Simulation summary

B3LYP-D4/C-PCM gives the first transition state in the aqueous cleavage of the Hf-O bond of Hf(OH)3-OTi(OH)3 (a cluster model of doped or mixed HfO2) by HF with H3O⁺ (3 further explicit waters, etchant at 1 mol/L, its parts already together, a path on which the metal first binds the new group; at this point: Hf-F forms) a magnitude of the imaginary vibrational frequency of 109 cm⁻¹ and an entering group–reaction centre–leaving group angle of 78 degrees. ωB97X-D3(BJ) predicts that the transition state of the gas-phase ligand exchange Co(Me-amd)2 + SiH2Cl2 → Co(Me-amd)Cl + SiH2ClN(C(CH3)(NCH3))(CH3) (quartet path, step 2 of 2; Me-amd: N,N'-dimethylacetamidinate) has a magnitude of the imaginary vibrational frequency of 93 cm⁻¹, a bond length d_Co–Si of the additional bond between the two reacting species of 2.81 Å, a MBO of the extra Co–Si bond between the two reactants of 0.14, a bond length d_Co–H of the additional bond between the two reacting species of 2.04 Å, a MBO of the extra Co–H bond between the two reactants of 0.15 and a net Hirshfeld charge on the first reactant moiety of 0.21 e. ωB97X-D3(BJ) gives the saddle point of the gas-phase WCl6 + CH3C(O)OH → W(CH3C(O)O)Cl5 + HCl protolysis step (singlet path) a magnitude of the imaginary vibrational frequency of 164 cm⁻¹ and a net Hirshfeld charge on the first reactant moiety of -0.06 e. ωB97X-D3(BJ) predicts that the transition state of the gas-phase protolysis WBr5 + PH3 → W(PH2)Br4 + HBr (doublet path) has a magnitude of the imaginary vibrational frequency of 477 cm⁻¹, a net Hirshfeld charge on the first reactant moiety of -0.06 e and a spin density summed over the first reactant's atoms of 1.02. ωB97X-D3(BJ) predicts that the saddle point for the gas-phase RhCl3 + SiH2Cl2 → RhHCl2 + SiHCl3 ligand-exchange reaction (singlet path) has a magnitude of the imaginary vibrational frequency of 46 cm⁻¹, a bond length d_Rh–Si of the additional bond between the two reacting species of 2.19 Å, a MBO of the extra Rh–Si bond between the two reactants of 0.94, a bond length d_Rh–H of the additional bond between the two reacting species of 1.78 Å, a MBO of the extra Rh–H bond between the two reactants of 0.34 and a net Hirshfeld charge on the first reactant moiety of -0.39 e. ωB97X-D3(BJ) gives the transition state of the gas-phase protolysis Ga(C2H5)F2 + HF → GaF3 + C2H6 (singlet path) a magnitude of the imaginary vibrational frequency of 1155 cm⁻¹, a bond length d_Ga–H of the additional bond between the two reacting species of 1.83 Å, a MBO of the extra Ga–H bond between the two reactants of 0.12 and a net Hirshfeld charge on the first reactant moiety of 0.07 e. ωB97X-D3(BJ) predicts that the transition state for the oxidative addition reaction RhH(PF3)3 + SiH2Cl2 → RhH(SiH2Cl)Cl(PF3)3 in the gas phase (singlet path) has a magnitude of the imaginary vibrational frequency of 150 cm⁻¹ and a net Hirshfeld charge on the first reactant moiety of 0.10 e. ωB97X-D3(BJ) predicts that the transition state of the gas-phase protolysis Al(N(CH3)2)3 + CH3SH → Al(N(CH3)2)2(CH3S) + HN(CH3)2 (singlet path) has a magnitude of the imaginary vibrational frequency of 710 cm⁻¹ and a net Hirshfeld charge on the first reactant moiety of -0.09 e.